Calculated properties

1. Cs2Hg3I8·H2O in Cm, (010) surface, ending in HgI over I, from the bulk band edges: HSE06 hybrid DFT valence band maximum below the vacuum level 6.79 eV
2. VOF2 in P1, (010) surface, ending in 2 O over VF, from the bulk band edges: r²SCAN+U valence band maximum below the vacuum level 7.83 eV
3. K2 Nd1 P2 S7(1 0 -3) surface in P2_1/c, monoclinic, outermost layer KS (out of K4S8), subsurface half a plane of S, PS, Nd, P, half a plane of S, K3S7 (out of K4S8) and 2 S, from the bulk band edges: HSE06 hybrid DFT (remark: 4f levels left out) valence band maximum below the vacuum level 5.92 eV
4. Ga1 In1 O7 Zn4(10-10) surface in P6_3/mmc, hexagonal, outermost layer Zn2GaO4, subsurface Zn4In2O6, from the bulk band edges: r2SCAN meta-GGA valence band maximum below the vacuum level 6.12 eV
5. GdMoO4Cl in C2/m, (100) surface, ending in O over Cl and Mo, from the bulk band edges: HSE06 hybrid DFT valence band maximum below the vacuum level 9.65 eV
6. Ge4SeS3 in Pm, (001) surface, ending in Se over Ge, from the bulk band edges: r²SCAN+rVV10 valence band maximum below the vacuum level 4.85 eV
7. Mg1 O4 Zn3(1 0 0) surface in Pmn2_1, orthorhombic, outermost layer MgZnO2, subsurface Zn2O2, from the bulk band edges: HSE06 hybrid DFT valence band maximum below the vacuum level 6.61 eV
8. C8H6Br2Cl2CuN4(0 1 1) surface in P2_1/c, monoclinic, outermost layer Cl, subsurface N, half a plane of C2H2, C, Cl and C, from the bulk band edges: r²SCAN+rVV10 valence band maximum below the vacuum level 6.04 eV